Calculated properties

At the DFT-HSE06 level, Co substituting for Nb in B-niobia [C2/c] shows a Co–O nearest-neighbour bond length for charge +5 of 1.77 Å, a displacement of Co from the lattice site in charge state +5 of 1.40 Å, a Co–O nearest-neighbour bond length for charge +4 of 1.74 Å, a displacement of Co from the lattice site in charge state +4 of 1.54 Å, a Co–O nearest-neighbour bond length for charge +3 of 1.76 Å and a displacement of Co from the lattice site in charge state +3 of 1.47 Å. At the DD-RSH-CAM level, Co substituting for Sn in ordered inverse spinel zinc orthostannate [P4₁22] (remark: this charge state isn't settled) shows a Co–O nearest-neighbour bond length for charge -1 of 1.95 Å and a displacement of Co from the lattice site in charge state -1 of 0.01 Å.